Computed values

Compound & Space group & Theory & Result \\
\hline
Y-Mg-Sn compound Y₂MgSn₂ & P4/mbm & PBE & formation energy -0.65 eV/atom \\
indium telluride chloride & Pnnm & G0W0 with spin-orbit coupling & calculated band gap 2.76 eV \\